Simulation summary

Ti3AsN2 [P6_3/mmc, #194], at the lattice parameters of Ti3AuN2 | HISS+SOC (remark: doubtful: the average over energy may be far from the value at the Fermi level itself, and can even change the other way) | mean density of states in a window of roughly ±0.4 eV centred on EF 0.483 states/eV per atom
MgRuO4 [Pnc2] | SCAN | mean density of states in a window of roughly ±0.4 eV centred on EF 0.627 states/eV per atom
FePd3 [P4/mmm, #123] | GGA-PBEsol | mean density of states in a window of roughly ±0.4 eV centred on EF 1.021 states/eV per atom | frequency of the highest optical mode at Γ in the computed cell 231.7 cm⁻¹ | maximum local spin moment 3.344 Bohr magnetons; vs lab value: FePd3 (Pm-3m): ordered moment 2.86 μB (for Fe, ordered alloy, neutron diffraction)
AlB2-type YB2 [P6/mmm] | LDA+SOC | mean density of states in a window of roughly ±0.4 eV centred on EF 0.353 states/eV per atom
NiPd3Zn4As4 [P-43m] | GGA-PBEsol | mean density of states in a window of roughly ±0.4 eV centred on EF 0.322 states/eV per atom | frequency of the highest optical mode at Γ in the computed cell 234.9 cm⁻¹
Sr2PtAuZn2Si4 [C222, #21] | HSE | mean density of states in a window of roughly ±0.4 eV centred on EF 0.221 states/eV per atom | frequency of the highest optical mode at Γ in the computed cell 390.1 cm⁻¹ | ΔE_mix vs. I-4m2 SrAuZnSi2 and I-4m2 SrPtZnSi2 -7.686 meV atom⁻¹
B1 HfN | vdW-DF2 | mean density of states in a window of roughly ±0.4 eV centred on EF 0.332 states/eV per atom
CaCdSi [P4/nmm] | DFT-LDA | mean density of states in a window of roughly ±0.4 eV centred on EF 0.263 states/eV per atom
Ba2CuAgGe6 [Amm2, #38] | SOGGA11 | mean density of states in a window of roughly ±0.4 eV centred on EF 0.284 states/eV per atom
CuGe2As3 [Cc, #9], at the lattice parameters of CuSn2As3 | DFT-LDA | mean density of states in a window of roughly ±0.4 eV centred on EF 0.193 states/eV per atom
Ta5Co [P4/mmm, #123] | GGA-PBEsol | mean density of states in a window of roughly ±0.4 eV centred on EF 1.008 states/eV per atom | frequency of the highest optical mode at Γ in the computed cell 205.1 cm⁻¹
Zr2Co2Zn [C2/m, #12] | r²SCAN (remark: doubtful: the cells may be in different spin or electronic states, so their differences needn't come from the stated change) | mean density of states in a window of roughly ±0.4 eV centred on EF 0.851 states/eV per atom | frequency of the highest optical mode at Γ in the computed cell 251.8 cm⁻¹
ordered Pd4Te0.5S0.5 [P-4, #81] | GGA-PBEsol | mean density of states in a window of roughly ±0.4 eV centred on EF 0.525 states/eV per atom | Hill shear modulus 42.66 GPa | Hill-averaged Young's modulus 118.0 GPa | frequency of the highest optical mode at Γ in the computed cell 290.1 cm⁻¹ | ΔE_mix vs. P-421c Pd4S and P-421c Pd4Te 2.312 meV atom⁻¹ | Poisson's ratio from the Hill-averaged bulk and shear moduli 0.382
NbPd2Pt [I4/mmm] | r²SCAN | mean density of states in a window of roughly ±0.4 eV centred on EF 0.485 states/eV per atom | frequency of the highest optical mode at Γ in the computed cell 218.5 cm⁻¹ | ΔE_mix vs. I4/mmm NbPd3 and I4/mmm NbPt3 -15.32 meV atom⁻¹
ordered Sc3Al0.5Ga0.5Si2 [C2/m, #12], (001) in-plane biaxial strain of -0.8% | HSE | mean density of states in a window of roughly ±0.4 eV centred on EF 0.399 states/eV per atom | ΔE vs. the undeformed cell 1.962 meV atom⁻¹ | half-trace of the in-plane stress tensor (compression negative) -2.161 GPa
Ta2TiCo9 [P-3m1, #164], +3% equibiaxial strain in (0001), other strain components zero | GGA-PBEsol | mean density of states in a window of roughly ±0.4 eV centred on EF 1.327 states/eV per atom | ΔE vs. the undeformed cell 38.12 meV atom⁻¹ | half-trace of the in-plane stress tensor (compression negative) 16.44 GPa